Calculated properties

formula, symmetry, system, theory, cleaving energy [J m-2]
Hg2PI, "R3m, #160", "2D sheet, 2-layer-thick film", vdW-DF-cx, 0.37
TiZrSe4, "P2/m, #10", "2D sheet, 1 monolayer", DFT (LDA), 0.27
orthorhombic V2O5, "Pmmn, #59", "2D sheet, 1 monolayer", PET-OMat-S+D3(BJ) (machine-learned potential), 0.43
1T-TaS2, -, "2D sheet, 2-layer-thick film", PBE+D3(BJ), 0.61
rhombohedral GeSe, R3m, "sheet, 5 layers", rev-vdW-DF2, 1.01
InS, P63/mmc, "sheet, 2 layers", PBE+D3(BJ), 0.30
W2NbS6, "Cm, #8", "2D sheet, 1 monolayer", PBE+D3(BJ), 0.62
Bi2O2BrCl, "Imma, #74", "2D sheet, 1 monolayer", MACE-MPA-0+D3(BJ) (machine-learned potential), 0.35